1. Sr4Bi2O (I4mm): the study of doping limits (r2SCAN+rVV10, against HSE06's band edges) p-type pinning energy relative to the VBM -0.55 eV, n-type doping limit below the conduction band minimum -0.59 eV
2. orthorhombic PdK2Se2 (Immm, orthorhombic): the study of doping limits (r2SCAN, against HSE06's band edges) p-type pinning energy relative to the VBM -0.93 eV, n-type doping limit below the conduction band minimum -0.34 eV
3. Al2GeSe4 (P-3m1): the study of doping limits (r2SCAN+rVV10, against HSE06's band edges) p-type pinning energy relative to the VBM 0.49 eV, n-type doping limit below the conduction band minimum 1.29 eV
4. HfSnO3 (R-3): the study of doping limits (r2SCAN+rVV10, against HSE06's band edges) p-type pinning energy relative to the VBM 0.34 eV